First-principles data

InAlP2 (P-4m2) with C on 12.5% of the Al sites (1.4×10²¹ cm⁻³) (ordered alloy, periodic array of neutral dopants, at the undoped r2SCAN lattice, site symmetry m) was studied in r²SCAN (remark: not checked against measurements; another form is close in energy, and other methods may prefer it), where its mean nearest-neighbor distance of C equals 2.162 Å, its shortest nearest-neighbor distance of C equals 1.863 Å, its longest nearest-neighbor distance of C equals 3.020 Å, its displacement of C from the lattice site equals 0.65 Å, its magnetic moment per dopant equals 1 μB and its mean nearest-neighbor distance of the replaced atom in the undoped host equals 2.389 Å.